- S_O near the a-HfO2/monolayer WS2 interface, 3.0 Å into the amorphous HfO2 from interface 1, at a site bonded to 3 Hf: r2SCAN+rVV10 (remark: one site in one model; shallow levels aren't counted; includes a wider rearrangement of the stack; a more oxidized form may be more stable) stable charge with the Fermi level at the VBM of monolayer WS2 4 e, stable charge with the Fermi level at the CBM of monolayer WS2 0.00 e